{"compound": "Sr2MgTeO6", "space_group": "#12", "method": "diffusion Monte Carlo on cohesion (with LDA's fixed nodes)", "E_coh (DMC) [eV per atom]": 4.80}